In the lab, unstrained BaAg2SiSe4 (tetragonal, I-42m) shows a band gap of 1.83 eV.
Task: estimate the HISS result for BaAg₂SiSe₄ in I-42m, No. 121 (+1% equibiaxial strain in (001)).
Answer: calculated bandgap 1.6 eV

Q: What does DFT-PBEsol give for ordered Sn₀.₅Ge₀.₃Si₀.₂ in Cm, No. 8?
A: The heat of formation is 0.1 eV atom⁻¹.

Q: What does DFT-HSE06 give for Pb₃Ge₅ in Amm2, No. 38 (using the Sn₃Ge₅ cell parameters)?
A: The calculated bandgap is 0.0 eV.

Q: What does DFT-r2SCAN give for Ag₂GeTeO₆ in R3, No. 146?
A: The heat of formation is -1.0 eV atom⁻¹.

Q: What does DFT-PBEsol give for MgPb₄TeS₃Se in Cm, No. 8?
A: The heat of formation is -0.6 eV atom⁻¹.

Task: estimate the DFT-PBEsol result for Mg3N2 in P-3m1.
Answer: atomic volume 12 Å^3/atom

Task: estimate the DFT-HSE06 result for Ag2In in Cmcm (+1.5% biaxial strain in the (001) plane).
Answer: average DOS within approximately ±0.2 eV of the Fermi level 0.243 states/eV per atom and mean in-plane stress σ∥ (positive = tensile) 1.521 GPa

Task: estimate the DFT (LDA) result for Li₂CaSi in F-43m, No. 216.
Answer: heat of formation -0.3 eV atom⁻¹

Q: What does MACE-MPA-0 (machine-learned potential) give for RuPb₄P₄ in P1, No. 1?
A: The shear modulus (VRH average) is 14.65 GPa, the Young's modulus (Voigt–Reuss–Hill average) is 39.86 GPa, the Poisson's ratio (Hill) is 0.360, the longitudinal wave velocity of the polycrystalline aggregate is 2.931 km/s, the aggregate shear-wave velocity VS is 1.369 km/s and the elastic Debye temperature θD is 157.2 K.

Task: estimate the PET-OMAD-S (machine-learned potential) result for CsCl-type ScCu.
Answer: shear modulus (VRH average) 40.73 GPa, Young's modulus (Voigt–Reuss–Hill average) 106.2 GPa, elastic constant C11 126.0 GPa, elastic constant C12 72.51 GPa, elastic constant C44 53.98 GPa and Poisson's ratio (Hill) 0.304

Q: What does LDA (VWN) give for YCoSi in P4/nmm, No. 129?
A: The average DOS within approximately ±0.2 eV of the Fermi level is 0.990 states/eV per atom and the largest atomic spin magnetic moment is 0.000 μB.

Q: What does AM05 give for Pt3Pd in I4/mmm (+1.5% biaxial strain in the (001) plane)?
A: The calculated bandgap is 0.0 eV.

Task: estimate the DFT-r2SCAN result for MgRuGa in Pmmm (+2.4% biaxial strain in the (100) plane).
Answer: d_max from Ru to its first coordination shell 2.888 angstrom and out-of-plane strain normal to (100) -2.113 %

Q: What does DFT-HSE06 give for SrW2O6 in C2/m (-1.5% biaxial strain in the (001) plane)?
A: The atomic volume is 14 Å^3/atom.

Q: What does vdW-DF-C09 give for ZrTi2Ag in P4/mmm?
A: The calculated bandgap is 0.0 eV.

Q: What does PET-MAD-S 1.6 (machine-learned potential) give for ordered ZnSe₀.₅Te₀.₅ in R3m, No. 160?
A: The atomic volume is 26 Å^3/atom.

Q: What does DFT-HSE06 give for Zn₂Sn in Fm-3m, No. 225?
A: The compression modulus is 53 GPa.

Q: What does G0W0+BSE give for LaPbSbO₆ in P312, No. 149 (under an applied pressure of 20 GPa)?
A: The refractive index at λ = 589 nm from the Bethe–Salpeter equation is 1.983.

Task: estimate the DFT-PBEsol result for CdZrZnSn in Pmmm, No. 47 (remark: without LO-TO splitting).
Answer: highest-frequency Γ mode without LO–TO splitting 212 1/cm

Q: What does rVV10 give for Sb₂SnSe₅ in P1, No. 1 (-1.6% equibiaxial strain in (001))?
A: The strain energy is 1.106 meV/atom and the mean in-plane stress σ∥ (positive = tensile) is -0.338 GPa.

Task: estimate the DFT-PBEsol result for Pb₃Zn₂SeSTe₃ in Cm, No. 8.
Answer: crystallographic density Dx 6.808 g/cm^3, nearest-neighbor distance averaged over all atoms 2.656 angstrom, a-axis length 16.52 angstrom, b lattice parameter 4.152 angstrom, unit cell dimension c 10.92 angstrom and lattice parameter β (conventional cell) 125.7 °

Task: estimate the SevenNet-0 (machine-learned potential) result for Zr2TaB6 in P6/mmm (remark: without LO-TO splitting).
Answer: highest-frequency Γ mode without LO–TO splitting 781 1/cm

Task: estimate the GFN1-xTB (tight binding) result for Si₃GeSn₂ in P3m1, No. 156 (-1.5% equibiaxial strain in (0001)).
Answer: strain energy 4.424 meV/atom and mean in-plane stress σ∥ (positive = tensile) -1.712 GPa

Q: What does DFT-PBEsol give for ordered Cd₀.₆Zn₀.₄S₀.₈Te₀.₂ in Imm2, No. 44?
A: The elastic Debye temperature θD is 238.1 K and the directionally averaged hole effective mass (harmonic mean) is 0.507 m_e.